Calculated properties

one-shot HSE06 on r²SCAN+rVV10 orbitals and geometries gives an unsupported (101) nanosheet comprising 8 cationic layers of orthorhombic Pca21-Hf₀.₅Zr₀.₅O₂ (c-axis polar, Hf and Zr planes alternating, in-plane biaxial strain of +1.5%, 1 × (OH⁻ on +P, H⁺ on −P) per 38 Å² cell) (remark: not checked against measurements) a surface formation energy (mean of both faces, relative to the equally strained crystal and free H2O at 0 K) of 1.17 J/m2, an energy relative to bulk monoclinic (P21/c) at zero strain and molecular H₂O at 0 K of 429.6 meV per cation and an energy of the equally strained parent crystal relative to the unstrained bulk monoclinic (P21/c) phase of 83.3 meV per cation.

PBEsol on r²SCAN+rVV10 geometries gives an unsupported (110) nanosheet comprising 4 cationic layers of orthorhombic Pca21-HfO₂ (polar axis along c, clean surfaces) (remark: not checked against measurements; it may have no barrier to the lower form; only metastable) a surface formation energy (mean of both faces) of 1.60 J/m2, an energy above the bulk monoclinic (P21/c) polymorph of 972.1 meV per cation and an absolute value of the vacuum-level discontinuity across the film of 0.00 eV.

r²SCAN+rVV10 gives a freestanding (111)-oriented brookite (Pbca) TiO₂ film 4 cation layers thick (indexing cell 9.2 Å × 5.4 Å × 5.1 Å, H₂O uptake of 7 per 74 Å² per side) (remark: this method missed its lab check) a surface formation energy (mean of both faces, relative to the crystal and free H2O at 0 K) of -0.46 J/m2 and an average adsorption energy E_ads per H₂O molecule, referenced to the clean slab (negative if favourable) of -1.104 eV.